{"compound": "YSc5InN7", "space_group": "R3m, No. 160", "method": "DFT-HSE06", "calculated largest energy gap near the Fermi level [eV]": 1.295, "calculated energy of the lowest unoccupied state relative to the highest occupied state [eV]": 1.295}
{"compound": "HfTi3O8", "space_group": "Cm", "method": "DD-RSH-CAM", "calculated largest energy gap near the Fermi level [eV]": 4.960, "calculated energy of the lowest unoccupied state relative to the highest occupied state [eV]": 4.960}
{"compound": "SnGeSe3", "space_group": "P21/c, No. 14", "method": "DSH", "calculated largest energy gap near the Fermi level [eV]": 1.674, "calculated energy of the lowest unoccupied state relative to the highest occupied state [eV]": 1.674}
{"compound": "chalcopyrite ZnSiAs2", "system": "Sb_As, site fraction 1/16", "observed": "undoped ZnSiAs2 (chalcopyrite, I-42d): band gap 1.74 eV (300 K)", "method": "DSH", "calculated largest energy gap near the Fermi level [eV]": 1.728, "calculated energy of the lowest unoccupied state relative to the highest occupied state [eV]": 1.728}
{"compound": "Ag8Cu8Ti4SeS15", "space_group": "Cm", "method": "DD-RSH-CAM", "calculated largest energy gap near the Fermi level [eV]": 2.958, "calculated energy of the lowest unoccupied state relative to the highest occupied state [eV]": 2.958}
{"compound": "Cs2SbSnH", "space_group": "P-1, No. 2", "system": "Si_Sb, site fraction 1/6", "method": "DFT-HSE06", "calculated largest energy gap near the Fermi level [eV]": 0.611, "calculated energy of the lowest unoccupied state relative to the highest occupied state [eV]": 0.611, "net spin magnetization integrated over the cell [μ_B]": 1, "maximum site-projected spin moment [μ_B]": 0.180}
{"compound": "MgSeO4", "space_group": "I-4, No. 82", "method": "DFT (LDA)", "calculated largest energy gap near the Fermi level [eV]": 4.235, "calculated energy of the lowest unoccupied state relative to the highest occupied state [eV]": 4.235}
{"compound": "RbInBiH", "space_group": "R3m, No. 160", "system": "Ge_Bi, site fraction 1/8", "method": "DFT-HSE06", "calculated largest energy gap near the Fermi level [eV]": 0.433, "calculated energy of the lowest unoccupied state relative to the highest occupied state [eV]": 0.000}
{"compound": "ordered In0.125Al0.875N", "space_group": "Pm, No. 6", "system": "neutral V_N (site 5 of 8), periodic cell with 32 atoms", "method": "optB88-vdW", "calculated largest energy gap near the Fermi level [eV]": 2.055, "calculated energy of the lowest unoccupied state relative to the highest occupied state [eV]": 0.000}
{"compound": "TiMnPtAl", "space_group": "F-43m, No. 216", "system": "vanadium-on-Ti substitution, site fraction 1/8", "method": "DFT-HSE06", "calculated largest energy gap near the Fermi level [eV]": 1.037, "calculated energy of the lowest unoccupied state relative to the highest occupied state [eV]": 0.000}
{"compound": "Mg4CdZn3O8", "space_group": "Pm, No. 6", "system": "neutral V_Zn (site 3 of 3), periodic cell with 32 atoms", "method": "DD-RSH-CAM", "remark": "doubtful", "calculated largest energy gap near the Fermi level [eV]": 2.942, "calculated energy of the lowest unoccupied state relative to the highest occupied state [eV]": 2.942}
{"compound": "Sn2BiSb3Te8", "space_group": "Cm", "system": "neutral Te interstitial, 42-atom cell", "method": "DFT (LDA)", "calculated largest energy gap near the Fermi level [eV]": 0.217, "calculated energy of the lowest unoccupied state relative to the highest occupied state [eV]": 0.217}
{"compound": "β-PbO", "observed": "band gap 2.8 eV (massicot (β), approximate value)", "method": "rev-vdW-DF2", "calculated largest energy gap near the Fermi level [eV]": 2.049, "calculated energy of the lowest unoccupied state relative to the highest occupied state [eV]": 2.049}
{"compound": "SnSiO3", "space_group": "R-3, No. 148", "method": "DFT-PBEsol", "calculated largest energy gap near the Fermi level [eV]": 1.794, "calculated energy of the lowest unoccupied state relative to the highest occupied state [eV]": 1.794}
{"compound": "rock-salt PbSe", "space_group": "Fm-3m, No. 225", "system": "Br_Se, site fraction 1/16", "observed": "undoped PbSe (NaCl type, Fm-3m): band gap 0.26 eV (at L)", "method": "DFT-HSE06", "calculated largest energy gap near the Fermi level [eV]": 0.583, "calculated energy of the lowest unoccupied state relative to the highest occupied state [eV]": 0.000}
{"compound": "La2Si2O7", "space_group": "C2/m, No. 12", "method": "DFT-HSE06", "calculated largest energy gap near the Fermi level [eV]": 6.272, "calculated energy of the lowest unoccupied state relative to the highest occupied state [eV]": 6.272}